LaPb₃ in Pm3̄m | DFT-PBE | E_form: -0.42 eV/atom [observed: formation enthalpy -49.18 kcal/mol (AuCu3 type, 298 K, DTA)]
rhombohedral GaLaO₃ | MACE-MPA-0 (machine-learned potential) | E_form: -2.84 eV/atom
rock-salt NNb | DFT-PBE | E_form: -1.03 eV/atom [observed: NNb (phase not stated): formation enthalpy -56.2 kcal/mol (298 K)]
Bi₄SnTe₇ in P3̄m1 | MACE-MPA-0 (machine-learned potential) (remark: doubtful: it includes the strain energy of another functional's geometry) | E_form: -0.28 eV/atom [observed: formation enthalpy -255.8 kJ/mol (298 K, EMF)]
CdCr₂NiO₆ in P1 | PBE+U | E_form: -1.71 eV/atom
ordered PdSe₁.₅S₀.₅ in P2₁ | DFT-PBEsol (remark: doubtful: it includes the strain energy of another functional's geometry) | E_form: -0.28 eV/atom
AsGaIn₂P₂ in Cm | DFT-PBE | E_form: -0.24 eV/atom
ordered Ga₀.₅Al₀.₅Sb in F4̄3m | DFT-PBE (remark: doubtful: it includes the strain energy of another functional's geometry) | E_form: -0.16 eV/atom